DFT results

At the r2SCAN ΔSCF on r2SCAN+rVV10 geometries level, a surface Hf atom (bonded to 4 O and 2 F, and to F of the adsorbate; 1.0 Å below the adsorbate-free surface's top heavy atom) beside intact adsorbed ClF3 on fluorinated monoclinic HfO2(001), with 7.6 bridging F per nm² (coverage 0.95 per nm²) (remark: its lab check passed, but had no case like this; one of several forms of this termination; the surface is metastable, as it has a lower form; its calibration, in a metal, may not carry over; at best metastable, as a reacted form is lower; less sure for a transition metal in a compound) shows a Hf 4f7/2 BE (vs. E$_{vac}$ of the adsorbate-free surface, one-point calibration to experiment) of 22.78 eV.